Relaxed structures from a DFT study of Ru substituting for Ni at the coincidence interface of NiAl(110) with N-terminated wurtzite AlN(000-1)

They can include metastable forms and reference structures, such as a clean host or a free molecule. Learned potentials proposed many of the starting structures, and made any amorphous part.

A periodic cell (Al98N44Ni53Ru), relaxed in r2SCAN with the first 38 atoms held:
196
Lattice="0 8.0993 0 -11.4542 0 0 0.2327 -0.3445 24.4566" pbc="T T T"
N -10.831 3.317 20.547
N -6.683 7.758 20.545
N -9.78 0.406 20.621
N -1.451 1.138 20.65
N -4.585 1.871 20.622
N -7.696 2.583 20.568
N -2.509 4.079 20.589
N -5.62 4.825 20.615
N -8.712 5.543 20.612
N -0.382 6.274 20.596
N -3.549 7.023 20.559
Al -2.155 5.847 21.09
Al -3.206 0.655 21.216
Al -6.334 1.389 21.159
Al -9.443 2.183 21.192
Al -1.115 2.923 21.241
Al -10.458 5.036 21.162
Al -5.301 6.611 21.161
Al -0.059 -0.08 21.291
Al -4.247 3.633 21.283
Al -7.349 4.309 21.256
Al -8.4 7.311 21.261
Ni -6.362 7.704 23.45
Ni -9.267 3.592 23.529
Ni -3.523 7.71 23.565
Al -10.706 1.596 23.739
Al -7.821 1.606 23.709
Al -4.938 1.633 23.685
Al -2.098 1.623 23.724
Ni -6.432 3.643 23.675
Ni -0.684 3.629 23.657
Ni -3.584 3.658 23.727
Al -7.819 5.661 23.746
Ni -9.199 7.661 23.707
Ni -0.631 7.693 23.741
Al -10.674 5.668 23.791
Al -4.978 5.652 23.759
Al -2.094 5.662 23.805
Al -10.909 3.971 1.222
Al -8.071 3.972 1.225
Al -8.018 8.029 1.222
Al -5.206 8.043 1.18
Al -2.357 8.038 1.231
Ni -9.473 1.929 1.265
Ni -0.915 1.948 1.296
Ni -6.613 1.977 1.268
Ni -3.778 1.979 1.298
Al -5.207 3.984 1.265
Al -2.333 3.984 1.254
Ni -9.457 6.004 1.322
Ni -6.631 5.991 1.331
Ni -3.791 6.014 1.292
Ni -0.887 6.008 1.3
Al -10.904 8.026 1.266
Ni -6.6 8.031 3.248
Ni -3.768 8.021 3.246
Al -10.934 1.954 3.272
Al -8.049 1.951 3.269
Al -5.171 1.954 3.292
Al -2.347 1.955 3.305
Ni -9.493 3.974 3.25
Ni -6.616 3.982 3.304
Ni -3.754 3.989 3.308
Ni -0.911 3.973 3.273
Al -10.925 5.999 3.309
Al -8.057 6.003 3.322
Al -5.187 6.006 3.315
Al -2.327 6.004 3.306
Ni -9.483 8.03 3.287
Ni -0.921 8.029 3.273
Ni -9.518 1.939 5.242
Ni -6.594 1.947 5.243
Al -10.938 -0.075 5.292
Al -2.341 -0.07 5.324
Ni -0.921 1.95 5.298
Al -10.941 3.98 5.302
Al -8.075 3.977 5.282
Al -5.178 3.971 5.334
Ni -9.523 6.008 5.345
Ni -6.605 5.974 5.33
Ni -3.737 5.989 5.322
Ni -0.906 6.014 5.35
Al -8.041 8.013 5.281
Al -5.169 8.024 5.307
Ni -3.739 1.963 5.371
Al -2.313 3.977 5.362
Al -8.044 1.947 7.176
Ni -9.515 -0.083 7.282
Ni -6.609 -0.091 7.301
Ni -0.869 -0.061 7.329
Al -10.948 1.976 7.293
Al -5.206 1.965 7.33
Ni -9.49 3.959 7.276
Ni -6.676 3.988 7.319
Al -8.072 6.009 7.324
Al -5.2 6.007 7.344
Ni -3.743 -0.058 7.395
Al -2.325 1.953 7.406
Ni -3.768 3.981 7.408
Ni -0.873 3.963 7.427
Al -10.908 5.952 7.421
Al -2.291 6 7.381
Ni -9.435 1.934 9.085
Ni -6.754 2.062 9.22
Al -8.051 0.055 9.252
Al -10.828 -0.064 9.361
Al -2.216 -0.054 9.39
Al -5.274 -0.002 9.376
Ni -0.789 1.909 9.417
Ni -3.889 1.973 9.446
Ni -10.783 3.932 9.415
Al -2.333 3.924 9.419
Al -8.241 3.995 9.389
Al -5.335 4.02 9.366
Ru -3.767 6.031 9.434
Ni -9.423 6.119 9.435
Ni -6.692 6.099 9.385
Ni -0.834 5.942 9.486
Ni -3.684 -0.017 11.237
Al -10.303 2.19 11.201
Ni -0.646 -0.005 11.297
Al -5.743 1.962 11.303
Ni -0.886 3.621 11.268
Ni -4.002 3.842 11.319
Ni -6.859 4.36 11.283
Al -10.725 5.412 11.294
Al -8.081 6.512 11.32
Al -2.232 5.933 11.423
Al -5.218 6.121 11.388
Al -2.433 1.915 11.486
N -9.539 2.162 12.981
N -8.357 7.26 13.048
N -3.166 0.766 13.118
N -6.264 1.46 13.073
N -0.095 -0.043 13.194
N -1.186 2.911 13.176
N -7.37 4.38 13.194
N -10.498 5.174 13.175
N -5.275 6.577 13.221
N -4.228 3.659 13.281
N -2.163 5.882 13.298
Al -9.787 0.381 13.609
Al -7.743 2.615 13.585
Al -10.869 3.384 13.692
Al -6.64 7.801 13.674
Al -1.401 1.134 13.8
Al -4.553 1.915 13.79
Al -2.51 4.119 13.792
Al -5.631 4.797 13.783
Al -8.734 5.536 13.775
Al -0.419 6.342 13.8
Al -3.531 7.092 13.755
N -9.769 0.388 15.548
N -7.716 2.591 15.543
N -10.822 3.344 15.6
N -8.741 5.55 15.646
N -6.668 7.775 15.586
N -1.449 1.138 15.669
N -4.573 1.866 15.664
N -2.489 4.088 15.69
N -5.623 4.813 15.672
N -0.401 6.291 15.685
N -3.538 7.054 15.657
Al -0.049 -0.045 16.22
Al -6.338 1.426 16.187
Al -9.442 2.139 16.164
Al -1.112 2.901 16.23
Al -4.241 3.635 16.237
Al -7.369 4.341 16.196
Al -10.481 5.095 16.226
Al -2.158 5.852 16.234
Al -5.295 6.583 16.2
Al -8.407 7.317 16.192
Al -3.195 0.697 16.258
N -0.068 -0.02 18.122
N -3.198 0.722 18.144
N -6.33 1.446 18.089
N -9.448 2.164 18.072
N -1.119 2.912 18.118
N -4.253 3.653 18.128
N -7.371 4.375 18.101
N -10.478 5.115 18.119
N -2.159 5.869 18.135
N -5.299 6.601 18.1
N -8.421 7.333 18.091
Al -9.782 0.422 18.714
Al -1.447 1.162 18.736
Al -4.589 1.902 18.71
Al -7.71 2.622 18.672
Al -10.825 3.35 18.668
Al -2.505 4.097 18.694
Al -5.63 4.839 18.702
Al -8.729 5.573 18.7
Al -0.397 6.316 18.69
Al -3.552 7.056 18.671
Al -6.679 7.786 18.659

A periodic cell (Al98N44Ni53Ru), relaxed in r2SCAN with the first 38 atoms held:
196
Lattice="0 8.0993 0 -11.4542 0 0 0.2327 -0.3445 24.4566" pbc="T T T"
N -10.831 3.317 20.547
N -6.683 7.758 20.545
N -9.78 0.406 20.621
N -1.451 1.138 20.65
N -4.585 1.871 20.622
N -7.696 2.583 20.568
N -2.509 4.079 20.589
N -5.62 4.825 20.615
N -8.712 5.543 20.612
N -0.382 6.274 20.596
N -3.549 7.023 20.559
Al -2.155 5.847 21.09
Al -3.206 0.655 21.216
Al -6.334 1.389 21.159
Al -9.443 2.183 21.192
Al -1.115 2.923 21.241
Al -10.458 5.036 21.162
Al -5.301 6.611 21.161
Al -0.059 -0.08 21.291
Al -4.247 3.633 21.283
Al -7.349 4.309 21.256
Al -8.4 7.311 21.261
Ni -6.362 7.704 23.45
Ni -9.267 3.592 23.529
Ni -3.523 7.71 23.565
Al -10.706 1.596 23.739
Al -7.821 1.606 23.709
Al -4.938 1.633 23.685
Al -2.098 1.623 23.724
Ni -6.432 3.643 23.675
Ni -0.684 3.629 23.657
Ni -3.584 3.658 23.727
Al -7.819 5.661 23.746
Ni -9.199 7.661 23.707
Ni -0.631 7.693 23.741
Al -10.674 5.668 23.791
Al -4.978 5.652 23.759
Al -2.094 5.662 23.805
Al -10.908 3.97 1.222
Al -8.071 3.97 1.225
Al -8.019 8.028 1.223
Al -5.204 8.041 1.181
Al -2.356 8.037 1.234
Ni -9.477 1.926 1.269
Ni -0.91 1.949 1.296
Ni -6.616 1.975 1.267
Ni -3.773 1.978 1.298
Al -5.207 3.984 1.265
Al -2.332 3.984 1.255
Ni -9.456 6.001 1.323
Ni -6.629 5.99 1.33
Ni -3.791 6.013 1.299
Ni -0.888 6.007 1.296
Al -10.906 8.025 1.268
Ni -6.604 8.03 3.246
Al -8.054 1.949 3.271
Al -10.939 1.952 3.287
Al -5.177 1.953 3.277
Al -2.329 1.954 3.306
Ni -9.496 3.973 3.254
Ni -6.621 3.978 3.302
Ni -3.751 3.978 3.313
Ni -0.905 3.983 3.266
Al -10.925 5.999 3.31
Al -8.053 6.001 3.323
Al -5.184 6.004 3.317
Al -2.332 6.003 3.309
Ni -9.487 8.026 3.289
Ni -3.761 8.03 3.258
Ni -0.917 8.023 3.276
Ni -6.586 1.943 5.241
Ni -9.512 1.939 5.251
Ni -3.75 1.955 5.317
Al -10.939 3.971 5.305
Al -8.071 3.975 5.287
Al -5.183 3.972 5.328
Ni -9.516 6.007 5.338
Ni -6.599 5.972 5.333
Ni -3.739 5.982 5.344
Ni -0.913 6.002 5.341
Al -10.942 8.023 5.302
Al -8.038 8.011 5.281
Al -5.171 8.014 5.305
Al -2.339 8.022 5.332
Ni -0.929 1.947 5.35
Al -2.316 3.971 5.36
Al -8.034 1.941 7.178
Ni -9.498 -0.085 7.282
Ni -6.594 -0.103 7.303
Al -10.943 1.964 7.311
Al -5.2 1.953 7.322
Ni -9.48 3.949 7.288
Ni -6.656 3.986 7.325
Al -8.062 6 7.321
Ni -3.759 -0.06 7.381
Ni -0.883 -0.099 7.366
Al -2.344 1.944 7.403
Ni -3.792 3.963 7.383
Ni -0.887 3.953 7.43
Al -10.888 5.949 7.377
Al -5.184 6.003 7.376
Al -2.336 5.986 7.397
Ni -9.418 1.901 9.098
Ni -6.737 2.048 9.205
Al -8.034 0.035 9.253
Al -10.819 -0.061 9.371
Al -5.26 -0.037 9.371
Al -2.259 -0.042 9.386
Ni -0.813 1.926 9.401
Ni -10.741 3.88 9.428
Al -2.406 3.925 9.413
Al -8.22 3.971 9.399
Al -5.31 4.034 9.366
Ni -9.424 6.089 9.421
Ni -6.715 6.083 9.391
Ni -3.9 1.959 9.46
Ru -0.823 5.936 9.464
Ni -3.743 6.051 9.476
Ni -3.7 -0.04 11.223
Al -10.343 2.154 11.211
Ni -0.92 3.644 11.247
Ni -0.664 0.046 11.301
Al -5.761 1.947 11.294
Ni -4.013 3.827 11.323
Ni -6.826 4.35 11.281
Al -10.692 5.372 11.311
Al -8.069 6.49 11.32
Al -2.27 5.915 11.43
Al -5.202 6.122 11.359
Al -2.435 1.907 11.493
N -9.544 2.161 12.982
N -8.357 7.256 13.041
N -3.164 0.768 13.113
N -6.267 1.458 13.069
N -0.096 -0.036 13.191
N -1.185 2.917 13.172
N -7.372 4.38 13.189
N -10.497 5.172 13.183
N -5.276 6.578 13.21
N -4.227 3.665 13.286
N -2.165 5.887 13.3
Al -9.787 0.381 13.609
Al -7.746 2.616 13.58
Al -10.87 3.382 13.697
Al -6.64 7.798 13.668
Al -1.4 1.139 13.8
Al -4.556 1.918 13.785
Al -2.509 4.122 13.793
Al -5.632 4.803 13.777
Al -8.732 5.536 13.778
Al -0.421 6.347 13.796
Al -3.536 7.094 13.753
N -9.768 0.387 15.548
N -7.716 2.591 15.54
N -10.823 3.344 15.603
N -8.741 5.55 15.647
N -6.669 7.775 15.582
N -1.45 1.141 15.669
N -4.574 1.868 15.66
N -2.488 4.089 15.691
N -5.624 4.816 15.668
N -0.401 6.293 15.682
N -3.54 7.057 15.655
Al -0.049 -0.043 16.219
Al -6.339 1.426 16.184
Al -9.441 2.139 16.163
Al -1.113 2.902 16.232
Al -4.242 3.637 16.233
Al -7.369 4.341 16.195
Al -10.482 5.097 16.225
Al -2.158 5.854 16.232
Al -5.296 6.584 16.199
Al -8.406 7.318 16.192
Al -3.196 0.699 16.256
N -0.068 -0.019 18.121
N -3.199 0.723 18.143
N -6.33 1.446 18.087
N -9.448 2.165 18.071
N -1.12 2.913 18.12
N -4.253 3.654 18.126
N -7.371 4.375 18.1
N -10.479 5.116 18.119
N -2.159 5.87 18.134
N -5.299 6.601 18.099
N -8.42 7.333 18.091
Al -9.782 0.422 18.714
Al -1.447 1.163 18.736
Al -4.589 1.903 18.71
Al -7.71 2.622 18.672
Al -10.825 3.351 18.667
Al -2.506 4.098 18.693
Al -5.63 4.839 18.702
Al -8.729 5.573 18.7
Al -0.397 6.316 18.69
Al -3.552 7.057 18.67
Al -6.679 7.787 18.659

A periodic cell (Al98N44Ni53Ru), relaxed in r2SCAN with the first 38 atoms held:
196
Lattice="0 8.0993 0 -11.4542 0 0 0.2327 -0.3445 24.4566" pbc="T T T"
N -10.831 3.317 20.547
N -6.683 7.758 20.545
N -9.78 0.406 20.621
N -1.451 1.138 20.65
N -4.585 1.871 20.622
N -7.696 2.583 20.568
N -2.509 4.079 20.589
N -5.62 4.825 20.615
N -8.712 5.543 20.612
N -0.382 6.274 20.596
N -3.549 7.023 20.559
Al -2.155 5.847 21.09
Al -3.206 0.655 21.216
Al -6.334 1.389 21.159
Al -9.443 2.183 21.192
Al -1.115 2.923 21.241
Al -10.458 5.036 21.162
Al -5.301 6.611 21.161
Al -0.059 -0.08 21.291
Al -4.247 3.633 21.283
Al -7.349 4.309 21.256
Al -8.4 7.311 21.261
Ni -6.362 7.704 23.45
Ni -9.267 3.592 23.529
Ni -3.523 7.71 23.565
Al -10.706 1.596 23.739
Al -7.821 1.606 23.709
Al -4.938 1.633 23.685
Al -2.098 1.623 23.724
Ni -6.432 3.643 23.675
Ni -0.684 3.629 23.657
Ni -3.584 3.658 23.727
Al -7.819 5.661 23.746
Ni -9.199 7.661 23.707
Ni -0.631 7.693 23.741
Al -10.674 5.668 23.791
Al -4.978 5.652 23.759
Al -2.094 5.662 23.805
Al -10.91 3.974 1.223
Al -8.072 3.974 1.225
Al -8.019 8.029 1.222
Al -5.207 8.041 1.179
Al -2.358 8.036 1.23
Ni -9.475 1.93 1.265
Ni -0.91 1.949 1.292
Ni -6.62 1.978 1.264
Ni -3.779 1.978 1.286
Al -5.208 3.987 1.266
Al -2.334 3.988 1.256
Ni -9.457 6.005 1.323
Ni -6.628 5.991 1.336
Ni -3.793 6.014 1.303
Ni -0.891 6.01 1.303
Al -10.905 8.026 1.266
Ni -6.604 8.033 3.247
Ni -3.772 8.039 3.242
Al -10.933 1.958 3.273
Al -8.054 1.954 3.271
Al -5.185 1.959 3.272
Al -2.339 1.959 3.285
Ni -9.493 3.979 3.253
Ni -6.621 3.986 3.304
Ni -3.758 3.981 3.311
Ni -0.912 3.977 3.276
Al -10.928 6.001 3.309
Al -8.056 6.007 3.325
Al -5.182 6.009 3.331
Al -2.34 6.007 3.32
Ni -9.484 8.031 3.285
Ni -0.921 8.029 3.271
Ni -9.52 1.945 5.249
Ni -6.588 1.954 5.24
Al -10.939 -0.066 5.287
Al -2.347 -0.071 5.314
Ni -3.749 1.967 5.291
Ni -0.932 1.956 5.298
Al -10.942 3.982 5.302
Al -8.077 3.981 5.289
Al -5.182 3.985 5.336
Ni -9.523 6.013 5.344
Ni -6.619 5.982 5.343
Al -8.044 8.022 5.283
Al -5.176 8.021 5.302
Al -2.319 3.989 5.359
Ni -3.741 5.997 5.392
Ni -0.901 6.02 5.351
Al -8.044 1.953 7.179
Ni -9.522 -0.078 7.281
Ni -6.608 -0.099 7.305
Ni -0.881 -0.069 7.31
Al -10.961 1.98 7.304
Al -5.207 1.966 7.299
Ni -9.5 3.964 7.287
Ni -6.673 4.006 7.326
Al -8.082 6.012 7.331
Ni -3.75 -0.074 7.37
Al -2.328 1.955 7.369
Ni -3.772 4.002 7.407
Ni -0.879 3.983 7.414
Al -10.914 5.96 7.415
Al -5.197 6.008 7.38
Al -2.303 6.002 7.411
Ni -9.435 1.936 9.098
Al -8.059 0.048 9.246
Ni -6.74 2.051 9.205
Al -10.843 -0.053 9.354
Al -5.264 -0.062 9.375
Al -2.221 -0.096 9.367
Ni -0.846 1.907 9.423
Ru -3.847 1.95 9.424
Ni -10.805 3.924 9.417
Al -8.238 3.994 9.397
Al -5.321 4.044 9.378
Al -2.327 3.973 9.411
Ni -9.45 6.111 9.431
Ni -6.716 6.093 9.399
Ni -3.749 6.016 9.462
Ni -0.806 5.956 9.497
Ni -3.643 -0.142 11.205
Al -10.323 2.195 11.205
Ni -0.652 -0.113 11.296
Al -5.728 1.98 11.292
Ni -0.922 3.608 11.277
Ni -3.981 3.884 11.337
Ni -6.848 4.373 11.287
Al -10.74 5.393 11.306
Al -8.091 6.511 11.317
Al -2.248 5.898 11.432
Al -5.19 6.109 11.374
Al -2.462 1.87 11.526
N -9.541 2.159 12.977
N -8.355 7.258 13.044
N -3.152 0.762 13.115
N -6.253 1.46 13.056
N -0.091 -0.046 13.192
N -1.185 2.899 13.184
N -7.367 4.377 13.191
N -10.494 5.166 13.181
N -5.276 6.577 13.219
N -4.223 3.667 13.295
N -2.152 5.875 13.318
Al -9.785 0.378 13.608
Al -7.739 2.612 13.577
Al -10.868 3.379 13.698
Al -3.527 7.085 13.748
Al -6.635 7.8 13.666
Al -1.391 1.125 13.813
Al -4.548 1.916 13.79
Al -2.503 4.116 13.802
Al -5.629 4.802 13.784
Al -8.731 5.533 13.775
Al -0.412 6.339 13.804
N -9.766 0.386 15.547
N -7.713 2.589 15.538
N -10.819 3.341 15.604
N -8.738 5.548 15.646
N -6.666 7.776 15.581
N -1.444 1.134 15.678
N -4.57 1.865 15.662
N -2.483 4.083 15.699
N -5.622 4.814 15.673
N -0.395 6.29 15.69
N -3.537 7.054 15.655
Al -0.043 -0.048 16.225
Al -6.336 1.425 16.186
Al -9.438 2.136 16.164
Al -1.108 2.898 16.236
Al -4.239 3.635 16.236
Al -7.367 4.339 16.195
Al -10.477 5.093 16.228
Al -2.155 5.851 16.232
Al -5.293 6.584 16.198
Al -8.403 7.316 16.19
Al -3.192 0.695 16.258
N -0.065 -0.021 18.125
N -3.197 0.722 18.144
N -6.328 1.445 18.088
N -9.445 2.163 18.072
N -1.117 2.911 18.122
N -4.252 3.652 18.128
N -7.37 4.373 18.1
N -10.476 5.114 18.121
N -2.158 5.869 18.135
N -5.298 6.601 18.099
N -8.419 7.332 18.09
Al -9.78 0.421 18.715
Al -1.445 1.161 18.737
Al -4.587 1.902 18.71
Al -7.708 2.621 18.672
Al -10.823 3.349 18.668
Al -2.504 4.097 18.693
Al -5.629 4.838 18.701
Al -8.727 5.572 18.7
Al -0.395 6.314 18.69
Al -3.551 7.055 18.67
Al -6.677 7.786 18.658

A periodic cell (Al98N44Ni53Ru), relaxed in r2SCAN with the first 38 atoms held:
196
Lattice="0 8.0993 0 -11.4542 0 0 0.2327 -0.3445 24.4566" pbc="T T T"
N -10.831 3.317 20.547
N -6.683 7.758 20.545
N -9.78 0.406 20.621
N -1.451 1.138 20.65
N -4.585 1.871 20.622
N -7.696 2.583 20.568
N -2.509 4.079 20.589
N -5.62 4.825 20.615
N -8.712 5.543 20.612
N -0.382 6.274 20.596
N -3.549 7.023 20.559
Al -2.155 5.847 21.09
Al -3.206 0.655 21.216
Al -6.334 1.389 21.159
Al -9.443 2.183 21.192
Al -1.115 2.923 21.241
Al -10.458 5.036 21.162
Al -5.301 6.611 21.161
Al -0.059 -0.08 21.291
Al -4.247 3.633 21.283
Al -7.349 4.309 21.256
Al -8.4 7.311 21.261
Ni -6.362 7.704 23.45
Ni -9.267 3.592 23.529
Ni -3.523 7.71 23.565
Al -10.706 1.596 23.739
Al -7.821 1.606 23.709
Al -4.938 1.633 23.685
Al -2.098 1.623 23.724
Ni -6.432 3.643 23.675
Ni -0.684 3.629 23.657
Ni -3.584 3.658 23.727
Al -7.819 5.661 23.746
Ni -9.199 7.661 23.707
Ni -0.631 7.693 23.741
Al -10.674 5.668 23.791
Al -4.978 5.652 23.759
Al -2.094 5.662 23.805
Al -10.908 3.976 1.223
Al -8.07 3.977 1.227
Al -8.018 8.036 1.221
Al -5.207 8.048 1.179
Al -2.358 8.042 1.23
Ni -9.47 1.934 1.269
Ni -6.617 1.982 1.27
Ni -3.782 1.983 1.299
Ni -0.911 1.953 1.294
Al -5.209 3.99 1.268
Al -2.333 3.99 1.256
Ni -9.457 6.01 1.321
Ni -6.63 5.998 1.324
Ni -3.792 6.019 1.297
Ni -0.888 6.012 1.298
Al -10.904 8.031 1.264
Ni -6.606 8.034 3.24
Ni -3.77 8.044 3.25
Al -10.93 1.969 3.273
Al -8.047 1.964 3.285
Al -5.187 1.968 3.292
Al -2.341 1.97 3.291
Ni -9.489 3.989 3.256
Ni -6.622 3.995 3.309
Ni -3.759 3.994 3.317
Ni -0.907 3.985 3.275
Al -10.928 6.012 3.307
Al -8.057 6.016 3.321
Al -5.184 6.017 3.314
Al -2.33 6.017 3.304
Ni -9.482 8.041 3.283
Ni -0.918 8.043 3.267
Al -8.045 -0.054 5.277
Al -5.166 -0.052 5.299
Al -10.945 -0.047 5.287
Al -2.341 -0.047 5.313
Ni -9.53 1.966 5.253
Ni -6.58 1.966 5.289
Ni -3.735 1.99 5.321
Ni -0.929 1.98 5.298
Al -10.944 4.006 5.307
Al -8.074 4.002 5.295
Al -5.181 4.001 5.342
Ni -9.528 6.036 5.336
Ni -6.603 6.004 5.321
Ni -3.734 6.016 5.335
Ni -0.912 6.044 5.346
Al -2.311 4.008 5.362
Al -8.05 1.991 7.184
Ni -9.533 -0.037 7.276
Ni -6.596 -0.037 7.282
Ni -0.894 -0.025 7.316
Al -10.962 2.012 7.305
Al -5.186 2.002 7.335
Ni -9.505 3.995 7.294
Ni -6.664 4.043 7.348
Al -8.099 6.05 7.298
Al -5.153 6.046 7.347
Ni -3.728 -0.013 7.366
Al -2.329 1.987 7.402
Ni -3.75 4.006 7.399
Ni -0.889 4.003 7.434
Al -10.929 5.993 7.401
Al -2.31 6.03 7.408
Ni -9.432 1.96 9.097
Ni -6.752 2.105 9.214
Al -10.849 -0.031 9.349
Al -8.055 0.091 9.25
Al -2.231 -0.064 9.368
Al -5.227 0.017 9.363
Ni -0.815 1.917 9.423
Ni -10.814 3.93 9.422
Al -8.264 4.027 9.427
Al -5.271 4.033 9.373
Al -2.345 3.961 9.418
Ni -9.482 6.134 9.411
Ru -6.684 6.121 9.359
Ni -3.876 1.976 9.471
Ni -3.756 6.047 9.471
Ni -0.808 5.961 9.491
Ni -3.652 -0.059 11.208
Al -10.32 2.192 11.207
Ni -0.663 -0.056 11.291
Al -5.759 1.984 11.306
Ni -0.919 3.624 11.273
Ni -3.964 3.835 11.326
Ni -6.821 4.3 11.304
Al -10.737 5.403 11.301
Al -8.098 6.494 11.322
Al -2.244 5.918 11.416
Al -5.192 6.123 11.375
Al -2.423 1.885 11.494
N -9.543 2.153 12.982
N -8.36 7.247 13.045
N -3.159 0.757 13.115
N -6.259 1.444 13.07
N -0.095 -0.052 13.19
N -1.183 2.9 13.182
N -7.368 4.366 13.202
N -10.499 5.163 13.178
N -5.271 6.567 13.215
N -4.225 3.653 13.284
N -2.161 5.874 13.3
Al -9.789 0.371 13.609
Al -7.742 2.603 13.584
Al -10.869 3.375 13.699
Al -6.638 7.787 13.668
Al -1.397 1.123 13.805
Al -4.549 1.905 13.788
Al -2.506 4.112 13.793
Al -5.629 4.791 13.783
Al -8.735 5.523 13.778
Al -0.419 6.335 13.801
Al -3.529 7.083 13.752
N -9.768 0.38 15.548
N -7.715 2.58 15.544
N -10.821 3.337 15.604
N -8.74 5.542 15.647
N -6.667 7.766 15.582
N -1.447 1.131 15.673
N -4.571 1.86 15.662
N -2.487 4.081 15.692
N -5.621 4.807 15.672
N -0.4 6.285 15.686
N -3.538 7.049 15.656
Al -0.047 -0.051 16.222
Al -6.337 1.418 16.185
Al -9.44 2.131 16.165
Al -1.111 2.895 16.232
Al -4.239 3.629 16.236
Al -7.367 4.333 16.194
Al -10.48 5.09 16.228
Al -2.157 5.846 16.234
Al -5.293 6.577 16.2
Al -8.406 7.31 16.191
Al -3.194 0.691 16.257
N -0.067 -0.024 18.123
N -3.198 0.719 18.144
N -6.329 1.441 18.088
N -9.447 2.16 18.073
N -1.119 2.909 18.12
N -4.252 3.649 18.128
N -7.37 4.371 18.1
N -10.478 5.112 18.121
N -2.159 5.866 18.135
N -5.298 6.597 18.1
N -8.42 7.329 18.09
Al -9.781 0.418 18.714
Al -1.446 1.159 18.736
Al -4.588 1.899 18.71
Al -7.709 2.618 18.671
Al -10.824 3.347 18.668
Al -2.505 4.094 18.694
Al -5.629 4.835 18.701
Al -8.728 5.569 18.7
Al -0.396 6.312 18.691
Al -3.552 7.053 18.67
Al -6.678 7.783 18.659
